DFT results

Q: What does LAK on r²SCAN geometries give for a Zn atom (bonded to 4 O at 1.93 to 2.06 Å) (the higher in coupling of 2 such) in amorphous In-Zn-O with In:Zn = 1:5 (quenched, defect-free, sample ID 4) (remark: such values missed their lab check; a learned potential made the glass)?
A: The ⁶⁷Zn C_Q is 17.7 MHz.

Q: What does LAK on r²SCAN geometries give for a Zn atom (with a share of the trapped electrons; neighbours O at 1.96 and 2.06 Å; H at 2.23 Å; nearest metal Ga at 2.41 Å; 1.56 Å from the defect) at an O vacancy holding one H (charge -1; as H on metal; the missing O was bonded to 2 Ga and 1 Zn; nearest metals Zn at 1.6 Å, Ga at 1.7 Å, Ga at 1.9 Å, Ga at 3.2 Å and Ga at 3.2 Å) in a-InGaZnO (In:Ga:Zn = 1:4:1) (remark: such values missed their lab check; a learned potential made the glass; metals trap two of the electrons, and in HSE06 such forms are almost never as stable as charge +1)?
A: The ⁶⁷Zn C_Q is 37.0 MHz and the asymmetry parameter η of the electric field gradient tensor is 0.59.

Q: What does LAK on r²SCAN geometries give for a Zn atom (bonded to 3 O; 3.50 Å from the defect) at an O vacancy holding two H (charge +2; as one H on metal and a hydroxyl; the missing O was bonded to 1 Ga and 3 Zn; nearest metals Ga at 1.8 Å, Zn at 1.9 Å, Zn at 2.5 Å, Ga at 3.2 Å and Zn at 3.2 Å) in amorphous Ga-Zn-O with Ga:Zn = 1:5 (remark: such values missed their lab check; a learned potential made the glass)?
A: The ⁶⁷Zn C_Q is 58.8 MHz.

Q: What does r²SCAN with semicore states give for a Zn atom (bonded to 4 O at 1.93 to 2.16 Å) in a-InGaZnO (In:Ga:Zn = 2:1:3) (quenched, defect-free, sample ID 4) (remark: such values missed their lab check; a learned potential made the glass)?
A: The ⁶⁷Zn C_Q is 22.7 MHz.

Task: estimate the LAK on r²SCAN geometries result for a Zn atom (bonded to 4 O; 3.34 Å from the defect) at interstitial H (charge -1; as H on metal; nearest metals Zn at 1.6 Å, Ga at 1.8 Å, Ga at 2.9 Å, Zn at 3.1 Å and Zn at 3.2 Å) in amorphous Ga-Zn-O with Ga:Zn = 2:1 (remark: such values missed their lab check; a learned potential made the glass; usually not the lowest form at this charge).
Answer: ⁶⁷Zn C_Q -29.7 MHz

Q: What does LAK on r²SCAN geometries give for a Zn atom (bonded to 5 O; 3.46 Å from the defect) at an O vacancy with one H 4.1 Å away (charge -1; as H on metal; the missing O was bonded to 2 In and 2 Zn; the metals nearest to the vacant site are Zn at 1.6 Å, In at 1.8 Å, In at 2.5 Å, In at 3.1 Å and Zn at 3.3 Å) in amorphous In-Zn-O with In:Zn = 1:1 (remark: such values missed their lab check; a learned potential made the glass; metals trap two of the electrons, and in HSE06 such forms are almost never as stable as charge +1)?
A: The ⁶⁷Zn C_Q is -16.0 MHz.

Q: What does LAK on r²SCAN geometries give for a Zn atom (bonded to 4 O at 1.82 to 2.08 Å) in a-InGaZnO (In:Ga:Zn = 1:1:2) (quenched, defect-free, sample ID 8) (remark: such values missed their lab check; a learned potential made the glass)?
A: The ⁶⁷Zn C_Q is -24.9 MHz.

Task: estimate the HSE06 on r²SCAN geometries result for a Zn atom (with a share of the trapped electrons; neighbours O at 1.97, 2.09 and 2.21 Å; nearest metal Ga at 2.55 Å; 1.3 Å from the defect) at an O vacancy with one H 2.5 Å away (charge -1; as H on metal; the missing O was bonded to 1 Ga and 2 Zn; the metals nearest to the vacant site are Zn at 1.3 Å, Ga at 1.7 Å, Ga at 2.8 Å, Zn at 2.9 Å and Zn at 3.4 Å) in amorphous In-Ga-Zn oxide (In:Ga:Zn = 1:3:6) (remark: such values missed their lab check; a learned potential made the glass; metals trap two of the electrons, and in HSE06 such forms are almost never as stable as charge +1).
Answer: ⁶⁷Zn C_Q -24.4 MHz and asymmetry parameter η of the electric field gradient tensor 0.51

Task: estimate the HSE06 on r²SCAN geometries result for a Zn atom (bonded to 4 O; 3.44 Å from the defect) at an O vacancy with one H 3.9 Å away (charge -1; as H on metal; the missing O was bonded to 1 Ga and 3 Zn; the metals nearest to the vacant site are Zn at 1.5 Å, Zn at 1.6 Å, Zn at 1.8 Å, Zn at 2.0 Å and Zn at 3.3 Å) in amorphous Ga-Zn-O with Ga:Zn = 1:2 (remark: such values missed their lab check; a learned potential made the glass; metals trap two of the electrons, and in HSE06 such forms are almost never as stable as charge +1; the sign means little, as η is near 1).
Answer: ⁶⁷Zn C_Q 10.0 MHz

Task: estimate the HSE06 on r²SCAN geometries result for a Zn atom (bonded to 5 O; 3.70 Å from the defect) at interstitial H (charge +1; as a hydroxyl; nearest metals Ga at 2.6 Å, Ga at 2.6 Å, In at 2.7 Å, Zn at 2.8 Å and Ga at 2.8 Å) in a-InGaZnO (In:Ga:Zn = 2:3:1) (remark: such values missed their lab check; a learned potential made the glass; includes a lasting rearrangement of the glass).
Answer: ⁶⁷Zn C_Q 18.5 MHz

Q: What does LAK on r²SCAN geometries give for a Zn atom (bonded to 4 O at 1.88 to 2.11 Å) in a-InGaZnO (In:Ga:Zn = 3:1:1) (quenched, defect-free, sample ID 8) (remark: such values missed their lab check; a learned potential made the glass)?
A: The ⁶⁷Zn C_Q is 29.6 MHz.

Q: What does HSE06 on r²SCAN geometries give for a Zn atom (bonded to 5 O; to 4 O without the defect; 3.16 Å from the defect) at interstitial H (charge -1; as a hydroxyl; nearest metals Zn at 2.5 Å, In at 2.8 Å, Zn at 2.9 Å, Zn at 3.1 Å and In at 3.1 Å) in amorphous In-Zn-O with In:Zn = 1:2 (remark: such values missed their lab check; a learned potential made the glass; it may ionize in a larger cell; metals trap two of the electrons, and in HSE06 such forms are almost never as stable as charge +1)?
A: The ⁶⁷Zn C_Q is -30.5 MHz.

Q: What does LAK on r²SCAN geometries give for a Zn atom (bonded to 4 O at 1.92 to 2.07 Å) in a-InGaZnO (In:Ga:Zn = 3:2:1) (quenched, defect-free, sample ID 5) (remark: such values missed their lab check; a learned potential made the glass)?
A: The ⁶⁷Zn C_Q is 23.2 MHz.

Task: estimate the LAK on r²SCAN geometries result for a Zn atom (bonded to 4 O; 2.67 Å from the defect) at interstitial H (charge -1; as H on metal; nearest metals Ga at 1.7 Å, Zn at 1.7 Å, Zn at 2.7 Å, Ga at 3.3 Å and Ga at 3.3 Å) in amorphous InGaZnO$_4$ (remark: such values missed their lab check; a learned potential made the glass; usually not the lowest form at this charge; includes a lasting rearrangement of the glass).
Answer: ⁶⁷Zn C_Q -20.1 MHz

Q: What does LAK on r²SCAN geometries give for a Zn atom (bonded to 4 O; 3.99 Å from the defect) at an O vacancy (charge 0; the missing O was bonded to 3 Zn; nearest metals Zn at 1.6 Å, Zn at 1.7 Å, Zn at 2.1 Å, Zn at 3.0 Å and Zn at 3.0 Å) in amorphous In-Ga-Zn oxide (In:Ga:Zn = 1:1:4) (remark: such values missed their lab check; a learned potential made the glass)?
A: The ⁶⁷Zn C_Q is -19.3 MHz.

Q: What does LAK on r²SCAN geometries give for a Zn atom (bonded to 4 O; 3.39 Å from the defect) at an O vacancy holding one H (charge -1; as H on metal; the missing O was bonded to 2 In and 2 Zn; nearest metals Zn at 1.9 Å, In at 1.9 Å, Zn at 2.1 Å, In at 2.4 Å and Zn at 2.7 Å) in amorphous In-Zn oxide (In:Zn = 1:3) (remark: such values missed their lab check; a learned potential made the glass; it may ionize in a larger cell; metals trap two of the electrons, and in HSE06 such forms are almost never as stable as charge +1)?
A: The ⁶⁷Zn C_Q is 21.1 MHz.